Computed values

According to WC, CaInVF6 in P312 (-0.75% uniaxial strain along [0001]) has a magnetic moment per atom of 0.22 μB/atom.
At the r2SCAN level, YMoGe in P4/nmm shows a magnetic moment per atom of 0.13 μB/atom.
At the PBEsol level, B2 RuV in Pm-3m shows an electronic DOS in a window of about ±0.4 eV centered on the Fermi energy of 1.618 states/eV per atom.
According to r2SCAN, orthorhombic Cu3SrO4 in Cmmm (-1% [010] uniaxial strain) has a max. atomic spin moment ms of 0.572 Bohr magnetons, an elastic strain energy of 1.193 meV per atom and an applied uniaxial stress (σ > 0 for tension) of -2.876 GPa.
At the HSE06 level, monoclinic Zn5CdSSe5 in Cm shows a lattice constant a of 15.03 Å, a lattice constant b of 4.037 Å, a lattice constant c of 9.655 Å, a mass per unit volume of 5.098 g/cm³, a ⟨dNN⟩ of 2.444 Å and a conventional unit-cell parameter β of 105.6 deg.
According to MACE-MPA-0 (machine-learned potential), monoclinic Sn3Pb3SeS5 in Cm has a lowest optical phonon frequency at Γ (imaginary shown as negative) of 37.26 cm-1.
According to r2SCAN+D3(BJ), monoclinic AsSCl in P21/m has a ΔHf of -0.46 eV/atom.
At the HSE12s level, tetragonal Mn3Nb2Sc in P4/mmm (remark: doubtful: the run may have ended in a false, metastable or unconverged electronic or spin state; without LO-TO splitting) shows a maximum zone-center phonon frequency (no LO-TO splitting) of 294 cm-1.